Sc₄GaPS₂ in P2/m, No. 10 by r2SCAN+SOC → formation energy per atom -1.65 eV per atom
Sr₂Mn₃As₂O₂ in I-4m2, No. 119, in the Ba₂Mn₃As₂O₂ lattice by PBEsol → magnetic moment per atom 0.47 μ_B/atom
Mg₃RhGa₂ in Immm, No. 71, uniaxial strain ∥ [100]: -2% by r2SCAN+SOC → DOS within ~0.2 eV of EF 0.442 states/eV per atom, strain energy 0.381 meV atom⁻¹, uniaxial stress σ (positive in tension) -0.329 GPa
Ta₂SiP₃ in P-4m2, No. 115 by PBEsol → DOS within ~0.2 eV of EF 0.259 states/eV per atom, shear modulus (VRH average) 98.94 GPa, Young's modulus (Voigt–Reuss–Hill average) 251.9 GPa, elastic tensor component C11 264.9 GPa, elastic tensor component C12 144.8 GPa, elastic tensor component C13 112.8 GPa
Sc2MnNiAu8 in I4/mmm by optB86b-vdW+SOC → DOS within ~0.4 eV of EF 0.545 states/eV per atom, highest spin magnetic moment among all atomic sites 3.822 Bohr magnetons, maximum absolute site-resolved orbital moment m_orb 0.010 Bohr magnetons
W₂O₂I₃Br₅ in P1, No. 1 by rVV10 → formation energy per atom -1.12 eV per atom
Li₂BaCaSb₂ in P-3m1, No. 164 by RS-DDH → computed bandgap energy 0.90 eV
Mg2PbSiSb4 in I-4, +1.6% biaxial strain in the (001) plane by HSE06 → computed minimum vertical band gap 0.742 eV, strain energy 2.687 meV atom⁻¹, average in-plane stress (tensile positive) 0.808 GPa
orthorhombic tridymite (silica) in C222₁, No. 20, +2% (100) biaxial strain by WC → computed bandgap energy 6.17 eV; vs experiment: unstrained SiO2 (quartz, P3121): band gap 9.0 eV (approximate)
Ag₂Au₂SnPbO₄ in C2, No. 5 by HSE06 (remark: doubtful: it includes the strain energy of another functional's geometry) → alloy formation enthalpy from the C2/c parent compounds AgAuPbO₂ and AgAuSnO₂ -3.303 meV atom⁻¹
Nb₆CN₅ in Amm2, No. 38 by optB88-vdW → DOS within ~0.4 eV of EF 0.135 states/eV per atom
LiAgZnGeTe₄ in I-4, No. 82 by HSE06 (remark: doubtful) → conduction-band effective mass 0.25 m₀